G₀W₀@r2SCAN predicts that Ga$_{2}$Te$_{3}$ in Imm2 (start: r²SCAN, carriers: electrons) has an electron mass by G0W0, in the lightest direction of 0.18 mₑ, an electron mass by G0W0, in the heaviest direction of 0.83 mₑ, an assured density-of-states mass of the electrons by G0W0 of 0.34 mₑ, a complexity factor of the electrons by G0W0 of 3 and an assured complexity factor of the electrons by G0W0 of 1.7.
G₀W₀@r2SCAN predicts that SnIn$_{4}$Te$_{7}$ in Pc (start: r²SCAN, carriers: electrons) has an electron mass by G0W0, in the lightest direction of 0.23 mₑ, an electron mass by G0W0, in the heaviest direction of 1.10 mₑ, an assured density-of-states mass of the electrons by G0W0 of 0.36 mₑ, a complexity factor of the electrons by G0W0 of 1.4 and an assured complexity factor of the electrons by G0W0 of 1.3.
G₀W₀@r2SCAN predicts that In$_{4}$BaTe$_{7}$ in Pc (start: r²SCAN, carriers: electrons) has an electron mass by G0W0, in the lightest direction of 0.21 mₑ, an electron mass by G0W0, in the heaviest direction of 0.95 mₑ, an assured density-of-states mass of the electrons by G0W0 of 0.42 mₑ, a complexity factor of the electrons by G0W0 of 1.4 and an assured complexity factor of the electrons by G0W0 of 1.4.
G₀W₀@r2SCAN predicts that Bi$_{2}$SeS$_{2}$ in R$\bar{3}$m (start: r²SCAN, carriers: electrons) has an electron mass by G0W0, in the lightest direction of 0.14 mₑ, an electron mass by G0W0, in the heaviest direction of 1.12 mₑ, an assured density-of-states mass of the electrons by G0W0 of 0.25 mₑ, a complexity factor of the electrons by G0W0 of 1.4 and an assured complexity factor of the electrons by G0W0 of 1.4.
G₀W₀@r2SCAN predicts that ZnHg$_{2}$S$_{3}$ in Cmc2$_{1}$ (start: r²SCAN, carriers: electrons) has an electron mass by G0W0, in the lightest direction of 0.12 mₑ, an electron mass by G0W0, in the heaviest direction of 0.13 mₑ, an assured density-of-states mass of the electrons by G0W0 of 0.12 mₑ, a complexity factor of the electrons by G0W0 of 0.9 and an assured complexity factor of the electrons by G0W0 of 0.9.